First-principles data

GGA-PBE predicts that BaGeN2 (space group Cmce) has a volume of 17 Å^3/atom. r²SCAN predicts that PmZnSbO (space group P4/nmm) has a volume of 20 Å^3/atom.